Calculated properties

cubic CrFeCoSn in #216
functional: DFT-r2SCAN
remark: doubtful
energy of formation: 0.2 eV per atom

orthorhombic Ti₅Ir in #65
functional: DFT (LDA)
remark: doubtful: it includes the strain energy of another functional's geometry
energy of formation: -0.4 eV per atom

tetragonal Sr₂Mn₂OTe₂F₂ in #139
functional: DFT-r2SCAN
energy of formation: -2.4 eV per atom

tetragonal CaMgO₂ in #129
functional: MS2
energy of formation: -2.8 eV per atom